Simulation summary

SrBi3 (Pm-3m), at the r2SCAN equilibrium geometry / HSE06 + Boltzmann transport with a constant relaxation time (remark: the same calculation in r2SCAN missed its lab check on Hall coefficients for a constant mean free path; without dispersion, so weakly bound layers or chains may lie too far apart) / ordinary R_H at 295 K (low-field limit, negative if electron-like) 1.12 ×10⁻¹⁰ m³/C
rocksalt ZrN, at the r2SCAN equilibrium geometry / r2SCAN + Boltzmann transport with a constant mean free path (remark: this method missed its lab check) / ordinary R_H at 295 K (low-field limit, negative if electron-like) -1.24 ×10⁻¹⁰ m³/C
MgPt5P (P4/mmm), at the r2SCAN equilibrium geometry / PBEsol + Boltzmann transport with a constant mean free path (remark: the same calculation in r2SCAN missed its lab check) / 295 K ordinary Hall coeff. (low field, B along a, − for electrons, + for holes) 5.65 ×10⁻¹⁰ m³/C / ordinary part of the weak-field Hall coefficient at 295 K for H//c (R_H < 0 if electron-like) 1.63 ×10⁻¹⁰ m³/C / direction-averaged ordinary low-field Hall coefficient R_H at 295 K (negative for electrons) 4.31 ×10⁻¹⁰ m³/C
NbPtSi (Pnma), r2SCAN-relaxed structure, b < a < c / HSE06 + Boltzmann transport with a constant mean free path (remark: the same calculation in r2SCAN missed its lab check) / 295 K ordinary Hall coeff. (low field, B along a, − for electrons, + for holes) -3.38 ×10⁻¹⁰ m³/C / 295 K ordinary Hall coeff. (low field, B along b, − for electrons, + for holes) -7.39 ×10⁻¹⁰ m³/C / ordinary part of the weak-field Hall coefficient at 295 K for H//c (R_H < 0 if electron-like) -2.14 ×10⁻¹⁰ m³/C / direction-averaged ordinary low-field Hall coefficient R_H at 295 K (negative for electrons) -4.30 ×10⁻¹⁰ m³/C
permingeatite (Cu3SbSe4), at the r2SCAN equilibrium geometry / HSE06 + Boltzmann transport with a constant mean free path (remark: the same calculation in r2SCAN missed its lab check; its Fermi surface is small, so slight doping could change this greatly) / 295 K ordinary Hall coeff. (low field, B along a, − for electrons, + for holes) -12.2 ×10⁻¹⁰ m³/C / ordinary part of the weak-field Hall coefficient at 295 K for H//c (R_H < 0 if electron-like) -126 ×10⁻¹⁰ m³/C / direction-averaged ordinary low-field Hall coefficient R_H at 295 K (negative for electrons) -50.3 ×10⁻¹⁰ m³/C
Pt3Sb2 (Ibam), r2SCAN-relaxed structure, c < a < b / r2SCAN + SOC + Boltzmann transport with a constant mean free path (remark: the same calculation in r2SCAN missed its lab check; the mean Hall coefficient's sign depends on the scattering that is assumed) / 295 K ordinary Hall coeff. (low field, B along a, − for electrons, + for holes) -0.366 ×10⁻¹⁰ m³/C / 295 K ordinary Hall coeff. (low field, B along b, − for electrons, + for holes) -0.106 ×10⁻¹⁰ m³/C / ordinary part of the weak-field Hall coefficient at 295 K for H//c (R_H < 0 if electron-like) -3.44 ×10⁻¹⁰ m³/C / direction-averaged ordinary low-field Hall coefficient R_H at 295 K (negative for electrons) -1.30 ×10⁻¹⁰ m³/C
PdSbTe (P213), at the r2SCAN equilibrium geometry / r2SCAN + Boltzmann transport with a constant mean free path (remark: this method missed its lab check; the mean Hall coefficient's sign depends on the scattering that is assumed; the bands' parts of the mean Hall coefficient nearly cancel, so unequal scattering could change even its sign) / ordinary R_H at 295 K (low-field limit, negative if electron-like) 0.876 ×10⁻¹⁰ m³/C
CaPd3O4 (Pm-3n), at the r2SCAN equilibrium geometry / r2SCAN + Boltzmann transport with a constant mean free path (remark: this method missed its lab check; it has a gap, or nearly one, in some functional, so may be no metal; the bands' parts of the mean Hall coefficient nearly cancel, so unequal scattering could change even its sign) / ordinary R_H at 295 K (low-field limit, negative if electron-like) 0.709 ×10⁻¹⁰ m³/C
BaCu8As4 (I4/m), r2SCAN structure / r2SCAN + Boltzmann transport with a constant mean free path (remark: this method missed its lab check; so anisotropic that a polycrystal's value can lie far from the mean) / 295 K ordinary Hall coeff. (low field, B along a, − for electrons, + for holes) 4.74 ×10⁻¹⁰ m³/C / ordinary part of the weak-field Hall coefficient at 295 K for H//c (R_H < 0 if electron-like) 2.12 ×10⁻¹⁰ m³/C / direction-averaged ordinary low-field Hall coefficient R_H at 295 K (negative for electrons) 3.86 ×10⁻¹⁰ m³/C
HfCo6Ge6 (P6/mmm), r2SCAN structure / r2SCAN + Boltzmann transport with a constant mean free path (remark: this method missed its lab check; the bands' parts of the mean Hall coefficient nearly cancel, so unequal scattering could change even its sign; so anisotropic that a polycrystal's value can lie far from the mean) / 295 K ordinary Hall coeff. (low field, B along a, − for electrons, + for holes) 0.511 ×10⁻¹⁰ m³/C / ordinary part of the weak-field Hall coefficient at 295 K for H//c (R_H < 0 if electron-like) 4.82 ×10⁻¹⁰ m³/C / direction-averaged ordinary low-field Hall coefficient R_H at 295 K (negative for electrons) 1.95 ×10⁻¹⁰ m³/C
MoCoB (Pnma), r2SCAN-relaxed structure, b < a < c / r2SCAN + SOC + Boltzmann transport with a constant mean free path (remark: the same calculation in r2SCAN missed its lab check) / 295 K ordinary Hall coeff. (low field, B along a, − for electrons, + for holes) 6.89 ×10⁻¹⁰ m³/C / 295 K ordinary Hall coeff. (low field, B along b, − for electrons, + for holes) 8.62 ×10⁻¹⁰ m³/C / ordinary part of the weak-field Hall coefficient at 295 K for H//c (R_H < 0 if electron-like) -1.50 ×10⁻¹⁰ m³/C / direction-averaged ordinary low-field Hall coefficient R_H at 295 K (negative for electrons) 4.67 ×10⁻¹⁰ m³/C
Li3Au (Fm-3m), at the r2SCAN equilibrium geometry / HSE06 + Boltzmann transport with a constant mean free path (remark: the same calculation in r2SCAN missed its lab check; the lattice has imaginary phonons at 295 K in one or more functionals; the mean Hall coefficient's sign depends on the scattering that is assumed) / ordinary R_H at 295 K (low-field limit, negative if electron-like) -0.752 ×10⁻¹⁰ m³/C